First-principles data

Crystal & Space group & System & Method & E$_{surf}$ [J/m^2] \\
\hline
K$_2$PdF$_4$ (potassium tetrafluoropalladate(II)) & C2/m & (110) surface plane, thickness t = 15.0 Å & DFT-PBEsol & 0.28 \\
CoNi$_2$Te$_2$(010) slab & Ibam & thickness t = 5.2 Å & DFT-PBEsol & 0.49 \\